formula  space group  case  functional  remark  result
Ag6SiO4(SeO4)  No. 141  -  r2SCAN with spin–orbit coupling  The undoped crystal's own electrons and holes change the coefficient by 10 μV/K or more up to 10²⁰ per cm³ at 300 K, up to 10²⁰ at 600 K and up to 10²¹ at 900 K, and the second set's often at heavier doping and lower temperature too. Those values, of which some even have their sign reversed, hang on the gap, and on giving electrons and holes the same relaxation time. r2SCAN can close a real gap. HSE06 gives these bands a gap of 0.81 eV  S (undoped, τ ∝ 1/DOS, 300 K) -106 μV/K; S (undoped, τ ∝ 1/DOS, 600 K) -103 μV/K; S (undoped, τ ∝ 1/DOS, 900 K) -104 μV/K
MgAg2In  No. 225  -  DFT-r2SCAN  -  electrical resistivity at 300 K 6.1 μΩ-cm
TbRu2CP  No. 63  -  DFT-r2SCAN  -  resistivity at room temperature with current parallel to a 38 μΩ-cm; ρ (I ∥ b) at room temperature 44 μΩ-cm; c-axis resistivity at room temperature 20 μΩ-cm
HfTe3  P21/m  -  DFT-r2SCAN  -  critical temperature T_c (Coulomb pseudopotential μ* = 0.10) 4.5 K; critical temperature T_c (Coulomb pseudopotential μ* = 0.16) 2.5 K
ZrTi2Ni9  No. 166  -  DFT-r2SCAN  -  ħω_ph at 50% of cumulative ρ(77 K) 20 meV
Sr2Au3ZnGe4  No. 115  -  PBEsol with spin–orbit coupling  -  electrical resistivity at 300 K 32.0 μΩ-cm
La2Te2S  No. 36  -  r2SCAN+rVV10  -  one-dimensional rms displacement of La atoms at 0 K 0.038 Å; one-dimensional rms displacement of Te atoms at 0 K 0.041 Å; one-dimensional rms displacement of S atoms at 0 K 0.052 Å
Co2InSnO6  No. 146  for T = 600 K  r2SCAN+U  -  grain-interior phonon thermal conductivity parallel to a at 100 nm grain size 4.0 W/m-K; lattice thermal conductivity along the b axis within a single 100 nm grain 4.0 W/m-K; κ_L along c in a single 100 nm grain 3.7 W/m-K
Ba(OH)Br·2H2O  No. 129  electrons  r2SCAN with spin–orbit coupling  -  Seebeck coefficient S at room temperature and doping concentration 1e+18 cm⁻³ -479 μV/K; Seebeck coefficient S at room temperature and doping concentration 1e+19 cm⁻³ -284 μV/K; Seebeck coefficient S at room temperature and doping concentration 1e+20 cm⁻³ -104 μV/K; Seebeck coefficient S at room temperature and doping concentration 1e+21 cm⁻³ -21 μV/K
Sr3SiO  Pnma  holes  r2SCAN with spin–orbit coupling  The undoped crystal's own electrons and holes change the coefficient by 10 μV/K or more up to 10¹⁸ per cm³ at 600 K and up to 10¹⁹ at 900 K, and the second set's often at heavier doping and lower temperature too. Those values hang on the gap, and on giving electrons and holes the same relaxation time. r2SCAN usually makes a gap too narrow. HSE06 gives these bands a gap of 0.71 eV  Seebeck coefficient S at T = 600 K and doping concentration 1e+18 cm⁻³ 495 μV/K; Seebeck coefficient S at T = 600 K and doping concentration 1e+19 cm⁻³ 348 μV/K; Seebeck coefficient S at T = 600 K and doping concentration 1e+20 cm⁻³ 168 μV/K; Seebeck coefficient S at T = 600 K and doping concentration 1e+21 cm⁻³ 46 μV/K
BaAg2GeSeS3  No. 1  -  r2SCAN+rVV10 and r2SCAN  signs depend on the cell's orientation  piezoelectric strain constant d31 4.1 pC/N; piezoelectric strain constant d32 -2.0 pC/N; piezoelectric strain constant d33 -1.7 pC/N; piezoelectric strain constant d34 0.0 pC/N; piezoelectric strain constant d35 3.9 pC/N; piezoelectric strain constant d36 5.0 pC/N
BaSr2F6  No. 139  -  DFT-HSE06  -  ε_∞ 2.14; index of refraction (n) 1.46; birefringence 0.002; R (below E_g) 0.035; electronic contribution to the polarizability 10.3 Å³ per formula unit
Cu3FeS4  No. 121  -  DFT-PBEsol  -  electrical resistivity at 300 K 59.0 μΩ-cm
BeSnAsP  No. 9  -  DFT-r2SCAN  -  phonon frequency ω of the mode with the highest Raman intensity 212 1/cm; percent of the area under the Raman spectrum due to the strongest band 26; Raman scattering efficiency of the most intense mode 8200 ×10⁻⁹ per cm per sr; combined scattering efficiency of all Raman-active modes 32000 ×10⁻⁹ per cm per sr; mean ε_∞ 10.64
RbNdSe2  No. 166  holes  r2SCAN with spin–orbit coupling  -  Seebeck coefficient S at room temperature and doping concentration 1e+18 cm⁻³ 453 μV/K; Seebeck coefficient S at room temperature and doping concentration 1e+19 cm⁻³ 262 μV/K; Seebeck coefficient S at room temperature and doping concentration 1e+20 cm⁻³ 111 μV/K; Seebeck coefficient S at room temperature and doping concentration 1e+21 cm⁻³ 39 μV/K
LaAg2BiO2Se2  No. 99  electrons  HSE06 with spin–orbit coupling  -  Seebeck coefficient S at room temperature and doping concentration 1e+18 cm⁻³ -322 μV/K; Seebeck coefficient S at room temperature and doping concentration 1e+19 cm⁻³ -140 μV/K; Seebeck coefficient S at room temperature and doping concentration 1e+20 cm⁻³ -39 μV/K
BaLaAgS3  No. 62  for T = 300 K  r2SCAN+rVV10  -  median speed of heat-carrying phonons along the highest-κ direction 1.5 km s⁻¹; median heat-carrier lifetime in the most thermally conductive direction 9.0 ps
SrGa4O7  No. 15  holes  HSE06 with spin–orbit coupling  -  Seebeck coefficient S at T = 600 K and doping concentration 1e+18 cm⁻³ 723 μV/K; Seebeck coefficient S at T = 600 K and doping concentration 1e+19 cm⁻³ 524 μV/K; Seebeck coefficient S at T = 600 K and doping concentration 1e+20 cm⁻³ 324 μV/K; Seebeck coefficient S at T = 600 K and doping concentration 1e+21 cm⁻³ 114 μV/K
CdAlSbTe  No. 160  -  r2SCAN+rVV10  -  ΔH_f -0.36 eV/atom
Bi2Sn2Te5  No. 164  -  r2SCAN+rVV10  -  F_vib(50 K) 14 meV per atom; F_vib(100 K) 4 meV per atom; F_vib(200 K) -30 meV per atom; F_vib(298 K) -76 meV per atom; F_vib(600 K) -262 meV per atom; F_vib(1000 K) -569 meV per atom
CrSnO4  C2/m  at 300 K  r2SCAN+U  -  median phonon mean free path for heat conduction 53 nm; median group velocity of heat-carrying phonons 4.1 km s⁻¹; median lifetime of heat-carrying phonons 11 ps
K2Ni3F8  C2/m  at 300 K  r2SCAN+U  -  lattice thermal conductivity κ_L 3.2 W/m-K; isotopically pure lattice thermal conductivity 3.2 W/m-K; phonon thermal conductivity κ_ph in grains of size 100 nm 2.4 W/m-K; phonon thermal diffusivity D_ph 1.3 mm²/s; isochoric heat capacity per unit volume 2.43 MJ/(m³ K); C_v-weighted anharmonic phonon linewidth as % of frequency 2.8
CsAlO2  No. 227  holes  r2SCAN with spin–orbit coupling  -  Seebeck coefficient S at room temperature and doping concentration 1e+18 cm⁻³ 756 μV/K; Seebeck coefficient S at room temperature and doping concentration 1e+19 cm⁻³ 558 μV/K; Seebeck coefficient S at room temperature and doping concentration 1e+20 cm⁻³ 360 μV/K; Seebeck coefficient S at room temperature and doping concentration 1e+21 cm⁻³ 162 μV/K
Gd2O2Te  No. 139  -  DFT-r2SCAN  -  nearest-neighbour bond length d(Gd–O) 2.28 Å; nearest-neighbour bond length d(Gd–Te) 3.46 Å
CuVO3F  P-1  -  r2SCAN and HSE06  -  frequency of the strongest IR mode 485 1/cm; intensity of the strongest IR band 1282 km/mol; ΣI_IR 7779 km/mol; maximum polar LO phonon wavenumber 1047 1/cm
Na5MoO4N  No. 63  electrons  r2SCAN with spin–orbit coupling  -  maximum S²σ/τ at room temperature 7.2 ×10¹⁰ W/(m K² s); maximum S²σ/τ at 600 K 8.6 ×10¹⁰ W/(m K² s); maximum S²σ/τ at 900 K 7.4 ×10¹⁰ W/(m K² s)
defect chalcopyrite HgAl2Se4  I-4  electrons  r2SCAN with spin–orbit coupling  -  Seebeck coefficient S at T = 900 K and doping concentration 1e+18 cm⁻³ -449 μV/K; Seebeck coefficient S at T = 900 K and doping concentration 1e+19 cm⁻³ -258 μV/K; Seebeck coefficient S at T = 900 K and doping concentration 1e+20 cm⁻³ -119 μV/K
K3MoO3(PO4)  C2/m  -  DFT-r2SCAN  -  mean K on-site force constant 43 N/m; mean Mo on-site force constant 856 N/m; mean P on-site force constant 1000 N/m; mean O on-site force constant 294 N/m
Zn2Mn3O8  P63mc  -  DFT-HSE06  -  ε_∞ 5.74; index of refraction (n) 2.40; birefringence 0.503; R (below E_g) 0.169; electronic contribution to the polarizability 19.4 Å³ per formula unit
DyRhIn5  No. 123  -  DFT-r2SCAN  -  Tc for a Coulomb pseudopotential of 0.10 with 4f moments neglected 0.00 K; Tc for a Coulomb pseudopotential of 0.16 with 4f moments neglected 0.00 K
Te2SO7  No. 31  -  r2SCAN and r2SCAN+rVV10  -  largest component of the Pockels tensor 9.31 pm/V; maximum electro-optic figure of merit n³r 70.9 pm/V; maximum n³r/ε with ε along the applied field 4.54 pm/V
Ba2MgP2  No. 72  electrons  HSE06 with spin–orbit coupling  -  Seebeck coefficient S at room temperature and doping concentration 1e+18 cm⁻³ -384 μV/K; Seebeck coefficient S at room temperature and doping concentration 1e+19 cm⁻³ -196 μV/K; Seebeck coefficient S at room temperature and doping concentration 1e+20 cm⁻³ -59 μV/K; Seebeck coefficient S at room temperature and doping concentration 1e+21 cm⁻³ -39 μV/K